Calculations on gaseous Hf(EtCp)(NMe2)3 (name: tris(dimethylamido)(ethylcyclopentadienyl)hafnium) with ωB97M-V without VV10//ωB97X-D3(BJ) (remark: not checked against measurements) yield a static electronic polarizability (α_xx + α_yy + α_zz)/3 of 32.7 Å3.

Calculations on gaseous MoF5(NH2) (name: amidopentafluoromolybdenum) with ωB97M-V without VV10//ωB97X-D3(BJ) (remark: not checked against measurements) yield a static electronic polarizability (α_xx + α_yy + α_zz)/3 of 8.72 Å3.